Computed values

Q: What does rev-vdW-DF2 give for NO* on Ru(0001)?
A: The minimum adsorbate–surface N–Ru distance is 2.04 Å and the N-O bond length of the adsorbed species is 1.23 Å.